{"compound": "InMoV2", "space_group": "Fm-3m, #225", "method": "DFT-r2SCAN", "shear modulus [GPa]": 65, "elastic modulus [GPa]": 170}